First-principles data

- amorphous InGaZnO4 of low density (4.75 g/cm³), Ga atom (neighbours O at 1.87, 1.87 and 1.90 Å; H at 1.58 Å; nearest metal Ga at 2.81 Å; 1.58 Å from the defect) at an O vacancy holding one H (charge -1; as H on metal; the missing O was bonded to 1 Ga and 2 Zn; nearest metals Ga at 1.8 Å, Zn at 2.3 Å, Zn at 2.7 Å, In at 3.1 Å and Ga at 3.8 Å): LAK ΔSCF on r2SCAN geometries (remark: not checked against measurements; a learned potential made the glass; metals trap two of the electrons, and in HSE06 such forms are almost never as stable as charge +1; without the cell's charged background, about 0.2 eV higher per unit of positive charge) Ga 2p core-level shift (CLS) from the mean Ga binding energy in the pristine film 0.60 eV
- unmodified ZrO2(-111) in the monoclinic phase, ordered monolayer of the thiol C2H6S (R-SH → RS* + H*, R = ethyl, H* on a surface anion), coverage 2.25 molecules nm⁻², 1 per surface cell: optB88-vdW on rev-vdW-DF2 geometries (remark: not checked against measurements) average reaction energy per adsorbate (uncoated surface and gas as reference, negative = favourable) -1.61 eV
- sellaite (MgF2), C interstitial defect (C_i): hybrid DFT (HSE06) (remark: a lower state may be missing; a further charge may be stable; this method missed its lab check) most positive stable charge 4 e
- clean NiAl(110), surface Ni atom (bonded to 6 Al and 4 Ni, and to O of the adsorbate; 0.2 Å below the adsorbate-free surface's top heavy atom; one of 2 alike) beside reacted O2 (split into 2 × O (on Al and Ni)), adsorption density 1.08 nm⁻²: r2SCAN+rVV10 (remark: other products may be lower) shortest Ni-Al bond distance 2.37 Å, d_max(Ni–Al) 2.65 Å, d_min(Ni–Ni) 2.63 Å, longest Ni–Ni bond length 2.95 Å, bond length between surface Ni and adsorbate O 1.96 Å
- AlN, layered hexagonal, buckling suppressed by constraint, Sc dopant on 8.33% of cation sites, wz (0001) in-plane lattice, ε_∥ = +1%, 1 SQS, Al44Sc4N48: DFT-PBEsol (remark: not checked against measurements) cell length a 3.182 Å, unit-cell dimension along the c axis 4.365 Å
- a-SiO2 (4.1 OH/nm²), reaction O-H* + Ru(EtCp)(NC4H4) → O-Ru(NC4H4)* + EtCpH (Ru(EtCp)(NC4H4) = (ethylcyclopentadienyl)(pyrrolyl)ruthenium), cell footprint 1.45 nm²: r2SCAN+rVV10 (remark: one patch of a glass that a learned potential made; the reference surface relaxed to a lower form; the slab has a lower form) d_Ru-O (new bond, product state) 1.96 Å
- cubic BP, As atom occupying a B lattice site (AsB), charge state +1, 1 unpaired electron, free-carrier scattering neglected: r2SCAN + T-matrix and Boltzmann transport (remark: this method missed its lab check on dopants that give free carriers; leaves out scattering by the defect's spin or reorientation) κ_L at 300 K with 1 × 10¹⁷ defects/cm³ 466 W/m·K, phonon heat conductivity for 1 × 10¹⁸ defects per cubic centimetre at 300 K 429 W/m·K, κ_L at 300 K with 1 × 10¹⁹ defects/cm³ 317 W/m·K, 300 K lattice thermal conductivity at a defect density of 1E20 cm-3 146 W/m·K, k_L (300 K, defect conc. 1e21 cm⁻³) 46.4 W/m·K
- ferroelectric orthorhombic HfO2, Lu atom occupying a Hf lattice site (LuHf), total magnetization (μB): 1 for q = 0, 0 for q = -1: HISS (remark: the same atoms are lower as another defect) generalised configuration coordinate offset ΔQ between the 0 and -1 charge states 3.51 amu^½ Å, largest shift in atomic position between the relaxed 0 and -1 charge states 0.16 Å
- clean Mo(110), reaction [C4H9S]* + Mo(MeCp)(CO)2(NO) → [C4H9S]Mo(MeCp)(CO)(NO)* + CO (Mo(MeCp)(CO)2(NO) = dicarbonyl(methylcyclopentadienyl)(nitrosyl)molybdenum) at a full inhibitor layer of butanethiol (bound by BuSH → C4H9S* + ½ H2; 5.9 per nm²), less one molecule per cell,, supercell area 1.54 nm², p_gas = 10 Pa: transition-state theory on rev-vdW-DF2//r2SCAN+rVV10 (remark: not checked against measurements; from a constrained structure, not a true saddle; the top may be a constrained point on the way into the layer; with estimated vibrations) log10 of the rate constant from the adsorbed state in s⁻¹ at 250 °C -9.4
- clean (001)-oriented C54 TiSi2 surface, O atom (bonded to C, and to Ti of the surface; one of 2 alike) of intact adsorbed W(CO)6, adsorption density 0.64 nm⁻²: r2SCAN on r2SCAN+rVV10 geometries (remark: the thin slab distorts; the surface is metastable, as it has a lower form; at best metastable, as a reacted form is lower) ground-state Bader charge of O -1.08 e, Bader charge on O in the core-hole state, including the charge of the hole -0.71 e, number of electrons gained by the adsorbate on core-hole formation from Bader analysis, which overestimates the charge transfer 0.76, spread of the O 1s initial-state shifts across like atoms (highest minus lowest) 0.14 eV
- the gas-phase dissociative electron attachment e⁻ + AlCl3(py) → AlCl2(py)⁻ (as loosely held pieces) + Cl, py: pyridine: PBE0-D3(BJ)//ωB97X-D3(BJ) (remark: not checked against measurements; a ground state's spin is unsure) minimum energy thermochemically required for the reaction at 0 K 3.96 eV
- reactant complex of the gas-phase reaction Hf(CH3O)3Cp + SiH(NH2)3 → HfH(CH3O)3 + Si(NH2)3(cyclo[CHCHCHCHCH]), singlet; second reactant: a molecular model of a hydride on nitride; surface modeled: silicon nitride: PW6B95-D3(BJ)//ωB97X-D3(BJ) (remark: not checked against measurements) enthalpy minus the summed enthalpies of the isolated reactants, all at 298 K -38.4 kJ mol⁻¹
- Al8Mo3 in C2/m, No. 12, Al excess of 0.2 at.%, monoclinic cell setting with β = 101°: r2SCAN + transition-state theory with r2SCAN vibrations (remark: this method missed its lab check on diffusion in compounds; a lower path may exist) E_a of Al net-transport diffusivity (not tracer) at 300 °C, ∥ c 3.87 eV, lg D of Al parallel to c at 100 °C, mass-transport diffusivity rather than tracer diffusivity, D in cm² s⁻¹ -53.2, lg D of Al parallel to c at 300 °C, mass-transport diffusivity rather than tracer diffusivity, D in cm² s⁻¹ -34.9, lg D of Al parallel to c at 400 °C, mass-transport diffusivity rather than tracer diffusivity, D in cm² s⁻¹ -29.9, pre-exponential factor of the net-transport (non-tracer) diffusion coefficient of Al along the c axis 0.1 cm²/s, c-axis diffusion activation volume of Al for net transport, not tracer diffusion 0.80 atomic volumes
- gas-phase dissociative ionization e⁻ + AlMe2(OtBu) → AlMe(OtBu) + CH3⁺ + 2 e⁻: PBE0-D3(BJ)//ωB97X-D3(BJ) (remark: not checked against measurements) minimum energy thermochemically required for the reaction at 0 K 13.36 eV
- the reaction Ti(NH)Cl* → Ti(NH)* + Cl* on N/Ti-terminated TiN(100): harmonic transition-state theory on rev-vdW-DF2 (remark: this method missed its lab check on barriers) log10 k_fwd (s⁻¹) at 200 °C -2.7, log10 k_fwd (s⁻¹) at 300 °C 0.0, log10 k_fwd (s⁻¹) at 400 °C 1.9, log10 of the reverse rate coefficient in s⁻¹ per surface site at 300 °C, for unit coverages of the reacting species 11.9
- bare Ru(0001), reaction [C6H5N]H* + HfCp(NMe2)3 → [C6H5N]Hf(C5H5)(NMe2)2* + HNMe2 (HfCp(NMe2)3 = (cyclopentadienyl)tris(dimethylamido)hafnium) at a full inhibitor layer of aniline (bound by aniline → C6H6N* + ½ H2; 1.9 per nm²), 1.57 nm² cell, gas at 10 Pa: transition-state theory on optB88-vdW//r2SCAN+rVV10 (remark: not checked against measurements; with estimated vibrations) log10 of the rate constant from the adsorbed state in s⁻¹ at 250 °C 2.2